Simulation summary

At the DFT (PBEsol) level, Li2ZnSiTe4 [I-42m] shows a volume per atom of 28.2 Å³ per atom.